DFT results

Au2MgCa2 (#71)
functional: PET-OMat-S (machine-learned potential)
lowest optical phonon at the zone centre (negative if imaginary): 50.37 cm⁻¹

Y2InGaAl3Sb7 (Cm)
functional: PET-OMat-S+D3(BJ) (machine-learned potential)
lowest optical phonon at the zone centre (negative if imaginary): 24.99 cm⁻¹

Zn4ZrHf (#71)
functional: MACE-MPA-0 (machine-learned potential)
lowest optical phonon at the zone centre (negative if imaginary): 33.83 cm⁻¹

Li2YbGdF8 (I-4)
functional: SevenNet-0 (machine-learned potential)
lowest optical phonon at the zone centre (negative if imaginary): 84.28 cm⁻¹

Mg2ZnSe2Te (Cmc21)
functional: PET-MAD-S 1.6 (machine-learned potential)
lowest optical phonon at the zone centre (negative if imaginary): 50.99 cm⁻¹

Al3N2As (#119), biaxially strained by -1.5% in the (001) plane
functional: DFT (PBEsol)
lowest optical phonon at the zone centre (negative if imaginary): 127.0 cm⁻¹

TaFeIrNi (Pmmm)
functional: DFT (PBEsol)
lowest optical phonon at the zone centre (negative if imaginary): 132.4 cm⁻¹

BaAl2ZrO6 (R-3)
functional: DFT (PBEsol)
lowest optical phonon at the zone centre (negative if imaginary): 75.83 cm⁻¹
mean electronic relative permittivity: 3.394
onset of strong absorption (10 per μm): 4.931 eV
reflectance at 589 nm: 10.31 %
refractive index at 589 nm: 1.946
extinction coefficient at 589 nm: 0.000

NbRb3O8 (#121), lattice fixed to that of K3NbO8
functional: DFT (PBEsol)
lowest optical phonon at the zone centre (negative if imaginary): 45.21 cm⁻¹
mean electronic relative permittivity: 3.022
long-wavelength refractive index (mean over directions): 1.738
birefringence (extraordinary less ordinary index): 0.001

ZnAu6Sc (#123)
functional: DFT (PBEsol)
lowest optical phonon at the zone centre (negative if imaginary): 49.20 cm⁻¹

C2H6Zn (#14), at p = 4 GPa
functional: PET-OMat-S+D3(BJ) (machine-learned potential)
lowest optical phonon at the zone centre (negative if imaginary): 75.10 cm⁻¹

Ga2Au2Pt3 (#166)
functional: PET-OMat-S (machine-learned potential)
lowest optical phonon at the zone centre (negative if imaginary): 54.28 cm⁻¹